Calculated properties

| formula | symmetry | case | functional | remark | VBM depth below vacuum [eV] | experiment |
|---|---|---|---|---|---|---|
| alpha-cristobalite GeO2 | P41212 | (100) surface, 9.9 Å film | HSE06@PBE | - | 9.7 | - |
| Sn2Ge6S3Se5 | Pm | sheet, 1 layer | rSCAN | - | 4.9 | - |
| MoSSe | P6_3mc, No. 186 | nanosheet, layer number N = 1 | PBE+D3(BJ) | doubtful | 5.2 | - |
| rock-salt CsCl(110) slab | - | 14.6 Å thick film | PBE | - | 5.5 | CsCl (Pm-3m): ionisation energy = 7.71 eV (photoelectric threshold) |
| NaSbSeTe | R3m | (11-20) surface, 10.6 Å film | PBE+D3(BJ) | - | 4.6 | - |
| LiVOS | R3m | (11-20) surface, 7.4 Å film | PBEsol | doubtful: the cells may differ in a second way, such as a distortion that only some of them made, so their differences needn't come from the stated change | 4.0 | - |
| Ag2GeS3(010) slab | Cmc2_1, No. 36 | 10.4 Å thick film | PBEsol | - | 5.6 | - |
| Si3H | - | nanosheet, outermost H replaced by Cl | PBE0@PBE | - | 6.4 | - |
| NaLuO2(001) slab | I4_1/amd, No. 141 | 10.1 Å thick film | PBE | - | 4.3 | - |
| In2NAs(11-20) slab | P3m1, No. 156 | 5.8 Å thick film | revPBE | - | 4.7 | - |
| Sr2Cl2BrI | R3m | (11-20) surface, 9.6 Å film | revPBE+D3 | - | 6.2 | - |
| Al2O3 | - | (0001) film, about 9 Å thick, with Ga for the outermost Al | AM05 | - | 6.3 | - |
| rutile-type ZrO2(001) slab | - | 4.8 Å thick film | PBE | - | 4.7 | - |
| α-CaF2(111) slab | - | 12.5 Å thick film | PBEsol | - | 8.1 | CaF2 (Fm-3m): ionisation energy = 11.96 eV (printed as work function, counted from valence band top) |
| ScInGa2O6(10-10) slab | P-3m1, No. 164 | 5.7 Å thick film | PBEsol | - | 6.7 | - |
| BiSb3Se3Te3 | Cm, No. 8 | nanosheet, 2-layer-thick film | HSE06 | doubtful | 5.5 | - |
| zinc-blende TiC(110) slab | - | 8.3 Å thick film | LAK | - | 3.7 | - |
| LiSi2N3(110) slab | Cmc2_1, No. 36 | 13.8 Å thick film | HSE06@PBE | - | 6.4 | - |
| NaSrP(10-10) slab | P-62m, No. 189 | 20.0 Å thick film | PBEsol | - | 2.7 | - |
| In2ScAlAs4(11-20) slab | P3m1, No. 156 | 10.6 Å thick film | LDA | - | 5.1 | - |
| ordered In0.5Ga0.5S | - | nanosheet | PBE+D3 | doubtful | 6.2 | - |
| CuPt-type In0.5Ga0.5P(11-20) slab | - | 8.1 Å thick film | PBEsol | - | 5.3 | - |
| CuPt-ordered In0.5Ga0.5Sb(11-20) slab | - | 8.9 Å thick film | PBEsol | - | 4.6 | - |
| Bi2O2Se | I4/mmm | (100) surface, 7.7 Å film | r²SCAN | - | 5.0 | Bi2O2Se (I4/mmm): ionisation energy = 5.1 eV (n-type, valence band level) |